Computed values

| compound | symmetry | case | method | formation energy from the elements [eV/atom] |
|---|---|---|---|---|
| CaLuRh3Si | R3m | no spin | DFT-r2SCAN | -0.88 |